First-principles data

formula & symmetry & functional & formation energy [eV per atom] \\
\hline
Cu2CdSnTe3Se & Cm & DFT-HSE06 & -0.4 \\